DFT results

According to r²SCAN, As3 Lu1 Zr2 in P-3m1 has a ρ of 7.65 g cm⁻³, an energy above the lowest-energy combination of other phases of 28 meV per atom, an E$_{coh}$ of 5.48 eV/atom and a density of states at the Fermi level of 0.30 per eV per atom.

According to r²SCAN, Ga$_{2}$CaO$_{4}$ in P2$_{1}$/m has a shallow-donor binding energy in the hydrogenic effective-mass approximation of 40.27 meV, a donor Bohr radius of 14.2 Å and a static dielectric constant for point-charge screening of 12.5.